Simulation summary

formula & space group & method & bulk modulus B [GPa] \\
\hline
monoclinic Mg$_{48}$Si$_{34}$O$_{85}$(OH)$_{62}$ & Pm & LDA, Reuss's bound, as under hydrostatic pressure & 73 \\